Calculated properties

crystal & space group & case & theory & d$_{min}$(Al–O), q = +3 [Å] & d$_{min}$(Al–O), q = +1 [Å] \\
\hline
monoclinic HfO$_2$ & P2$_1$/c & point defect Al$_\text{i}$ & DFT-r2SCAN & 1.79 & 1.78 \\